compound & space group & case & method & result \\
\hline
zincblende gallium nitride & F-43m, #216 & carbon replacing nitrogen, 1 in 16 & DFT (r2SCAN) & lattice parameter a 4.509 Å; mean dopant–neighbour distance over the 4 closest atoms 1.953 Å; ΔV_atom/V_atom 0.719 % \\
LiNbO3-type magnesium metasilicate & - & fluorine replacing oxygen, 1 in 24 & DFT (r2SCAN) & lattice parameter a 4.866 Å; lattice parameter c 12.78 Å; mean dopant–neighbour distance over the 4 closest atoms 2.052 Å; ΔV_atom/V_atom 3.851 % \\